Simulation summary

Within optB86b-vdW, AlCuNiZr [P3̄m1, No. 164] is found to have a density of states within about 0.4 eV of the Fermi level of 0.557 states/eV per atom. SnAu₂Ag₂GeO₄ [P1̄, No. 2] (2/2 superlattice) was studied in HSE06, where its calculated band gap equals 1.71 eV. Within PBEsol, AgCd₂Li₂ [P4/n, No. 85] (2/2 superlattice) is found to have a density of states within about 0.4 eV of the Fermi level of 0.289 states/eV per atom. Within PBEsol, Pd₂CoFe₃ [P2/m, No. 10] is found to have a lattice constant a of 4.371 Å, a lattice constant b of 2.690 Å, a lattice constant c of 6.416 Å, a density of 9.743 g/cm³, a mean distance to the nearest neighbour of 2.460 Å and a β of the conventional cell of 96.96 °. Within MACE-MPA-0 (machine-learned potential), Sn₂Fe₂NbTaLi₂ [Pmn2₁, No. 31] (2/2 superlattice) is found to have a shear modulus (Hill average) of 88.08 GPa, a Young's modulus (Hill average) of 226.5 GPa, a Poisson's ratio (Hill average) of 0.286, a longitudinal speed of sound in a polycrystal of 5.608 km/s, a transverse speed of sound in a polycrystal of 3.071 km/s and an elastic Debye temperature of 421.4 K. Ta4VW [Pmmm] (2 + 2 superlattice) was studied in PBEsol, where its calculated band gap equals 0.00 eV. Within LAK, PtTi₂ [I4/mmm, No. 139] (remark: doubtful: it includes the strain energy of another functional's geometry) is found to have an energy of formation of -0.76 eV/atom. Cu₂Pt₃ [R3̄m, No. 166] was studied in r2SCAN, where its energy of formation equals -0.06 eV/atom.